DFT results

When an O dangling bond (backed by one Si) near the interface of SiO2 on Si(001) under 1.5% biaxial tension (5.4 Å into the amorphous SiO2 from interface 1) is calculated with HISS (remark: one site in one model; the same calculation in HSE06 missed its lab check), the (0/-1) charge transition level above the Si VBM is 0.09 eV.